r2SCAN predicts that the Clᵢ defect in SnNi₂ (P6₃/mmc) has a relaxation volume of one Cl interstitial of 40.7 Å3 and a net cell magnetic moment change ΔM for one added Cl atom of 0.00 Bohr magnetons.

r2SCAN gives Ta₄C₃ (R3m) a shear elastic modulus of 174 GPa and a Young's modulus E of 436 GPa.

r2SCAN gives ordered Ba₀.₅Sr₀.₅TaO₃ (Fm3̄m) a calculated band gap E_g of 0.00 eV.

r²SCAN+rVV10 predicts that cubic PbBaO₃ (Pm3̄m) has a theoretical density of 8.34 g/cm3, an energy above the convex hull of competing phases of 19 meV atom⁻¹, a cohesive energy of the solid of 4.75 eV/atom and a DOS at E_F of 0.09 per eV per atom. Experimentally, it has a density of 8.3 g/cm³ (perovskite).

HSE06 gives InMg₂SbO₆ (R3) a calculated E_g^dir of 4.17 eV and a calculated band gap in the presence of spin-orbit coupling of 4.07 eV.

PBEsol gives the (101̄) facet of NbHf₅N₆ (C2/m) a specific surface energy of 1.64 J/m2.

r²SCAN+rVV10 gives the neutral Va_Sb defect in Rh₂NaSb (Fm3̄m) a total magnetic moment change ΔM upon vacancy formation of 0.00 Bohr magnetons.

r2SCAN predicts that HfGe (Pnma) has a shear elastic modulus of 72 GPa and a Young's modulus E of 185 GPa.